Pt2Au2Mg3Ag (No. 166) | MACE-MPA-0 (machine-learned potential) | stiffness matrix element C44 36.19 GPa | highest phonon frequency at q = 0 for the cell used in the calculation 304.7 cm^-1 | excess enthalpy over a mechanical mixture of R-3m PtAuAg2 and R-3m PtAuMg2 -31.91 meV per atom | Poisson's ratio (Voigt–Reuss–Hill average) 0.384 | polycrystalline longitudinal elastic wave velocity vl 3.369 km s⁻¹ | vt (polycrystal) 1.464 km s⁻¹